DFT results

crystal  symmetry  method  average QTAIM atomic volume of Cu [Å^3]  average QTAIM atomic volume of Ga [Å^3]  average QTAIM atomic volume of Al [Å^3]
CuGa2Al  P21/m  DFT-r2SCAN  17.5  16.7  11.7